α-cristobalite SiO2(101) at a hydroxyl coverage of 4.9 nm⁻² (one OH per silanol Si), reaction O-SiI3* + H2O → O-SiI2(OH)* + HI (co-reactant's ligand exchange; following O-H* + SiI4 → O-SiI3* + HI; the grafted Si is bonded to one O of the surface), 1.63 nm² cell by transition-state theory on HSE06-D3(BJ)//r2SCAN+rVV10 (remark: r2SCAN+rVV10 missed its lab check on barriers) -> lg(k/s⁻¹) for passage over the barrier from the adsorbed state at 300 °C 4.2, lg(k/s⁻¹) for passage over the barrier from the adsorbed state at 400 °C 5.2